Simulation summary

An indium–lithium defect pair (In_Hf–Li_i) in monoclinic hafnia (charge -1, spin 1/2, about C1 symmetry, nucleus: Hf with 7 O at 2.04 to 2.24 Å, 3.31 Å from the atom with the most spin) was studied in DD-PBE0 on HSE06 geometries (remark: hardly checked against measurements for such a metal; this charge is never the stable one; the orbital term is left out, and may be large; the isotropic part lacks core polarization), where its Hf-177 isotropic HFCC equals 14.2 MHz and its ¹⁷⁷Hf dipolar HFC A_dip (A∥ = A_iso + 2A_dip) equals -0.88 MHz. Within LAK on r²SCAN geometries, a Ga atom (bonded to 4 O; 3.11 Å from the defect) at an O vacancy (charge +2; the missing O was bonded to 1 In, 1 Ga and 1 Zn; nearest metals Ga at 2.1 Å, Zn at 2.1 Å, In at 2.2 Å, Ga at 3.1 Å and Ga at 3.3 Å) in a-In–Ga–Zn–O with cation ratio In:Ga:Zn = 3:2:1 (remark: such values missed their lab check; a learned potential made the glass) is found to have a C_Q(⁷¹Ga) of 17.0 MHz. An O atom (neighbours Ga at 1.95 Å (which has 5 O), In at 2.07 Å (5 O), In at 2.07 Å (6 O)) in a-InGaZnO4 at a low density of 5.24 g/cm³ (defect-free, melt-quenched sample 6, broadened by 1 eV, energy scale aligned to the experimental peak of ZnO) was studied in r²SCAN with a full core hole (remark: such values missed their lab check; a learned potential made the glass), where its O K-edge onset energy (σ = 0.25 Mb) equals 531.44 eV, its normalized first moment of the O K-edge XAS spectrum over 528–548 eV equals 538.45 eV, its energy position of peak 1 of 4 in the O K-edge X-ray absorption near-edge structure equals 533.5 eV, its O K-edge XAS peak position (peak 2 of 4) equals 535.4 eV, its energy of the 3rd of 4 peaks in the O K-edge XAS spectrum equals 537.9 eV and its O K-edge XAS peak position (4th of 4 peaks) equals 540.1 eV. The reaction Cu* + Cl* + PEt3(g) → Cu vacancy + CuCl(PEt3)(g) at a top Cu atom (originally bonded to 3 Cl) on (110) facet of CuCl (1.60 nm^2 surface supercell) was studied in RPBE//r²SCAN+rVV10 (remark: not checked against measurements; the whole slab distorted, so it may not be the real surface), where its overall ΔE per removed atom equals -0.60 eV.